zircon (ZrSiO4), oxygen–silicon divacancy (VO–VSi), charge -3, spin 1/2, about Cs symmetry, nucleus: Zr with 7 O at 2.14 to 2.30 Å, with the most spin by DD-PBE0 on HSE06 geometries (remark: not checked against measurements) → ⁹¹Zr quadrupole coupling constant CQ -20.4 MHz
monoclinic ZrO2 in P21/c, Cl on O's site next to Mg on Zr's site, charge -2, spin 1/2, on the O site with 3 Zr at a mean 2.09 Å, about C1 symmetry, nucleus: Zr with 7 O at 2.04 to 2.30 Å, 5.63 Å from the atom with the most spin by HSE06 (remark: not checked against measurements) → ⁹¹Zr quadrupole coupling constant CQ -24.7 MHz, quadrupolar asymmetry parameter ηQ 0.10
HfZrO4 in Pc, Ga on Hf's site next to W on Hf's site, polar orthorhombic phase, Hf and Zr in alternate (001) planes, charge -1, spin 1, about C1 symmetry, nucleus: Zr with 7 O at 2.02 to 2.31 Å, 3.41 Å from the atom with the most spin by HSE06 (remark: not checked against measurements) → ⁹¹Zr quadrupole coupling constant CQ -25.4 MHz, quadrupolar asymmetry parameter ηQ 0.78
monoclinic HfO2 in P21/c, Nb on Hf's site next to Zr on Hf's site, charge 0, spin 1/2, about C1 symmetry, nucleus: Zr with 7 O at 2.04 to 2.27 Å, part of the defect, 3.92 Å from the atom with the most spin by HSE06 (remark: not checked against measurements) → ⁹¹Zr quadrupole coupling constant CQ -23.0 MHz, quadrupolar asymmetry parameter ηQ 0.23
α-Al2O3 in R-3c, N on O's site next to Zr on Al's site, charge +1, spin 1/2, about C1 symmetry, nucleus: Zr with 5 O at 1.97 to 2.17 Å and 1 N at 2.18 Å, part of the defect, 2.18 Å from the atom with the most spin by r2SCAN on HSE06 geometries → ⁹¹Zr quadrupole coupling constant CQ -39.3 MHz, site spin magnetisation (Voronoi-cell integration) 0.014 electrons
2H-aluminium nitride, Ti replacing Al neighboring Zr replacing Al (TiAl–ZrAl), charge -1, spin 1/2, about Cs symmetry, nucleus: Zr with 5 N at 2.09 to 2.59 Å, part of the defect and with the most spin by PBEsol on HSE06 geometries (remark: not checked against measurements; the ground state is unsure) → ⁹¹Zr quadrupole coupling constant CQ 36.9 MHz
beta-gallia, Li replacing Ga neighboring Zr replacing Ga (LiGa–ZrGa), charge 0, spin 1/2, on the Ga site with 4 O at a mean 1.84 Å and the Ga site with 6 O at a mean 2.00 Å, about C1 symmetry, nucleus: Zr with 6 O at 1.92 to 2.29 Å, part of the defect, 4.48 Å from the atom with the most spin by DD-PBE0 on HSE06 geometries → ⁹¹Zr quadrupole coupling constant CQ -52.1 MHz, site spin magnetisation (Voronoi-cell integration) 0.000 electrons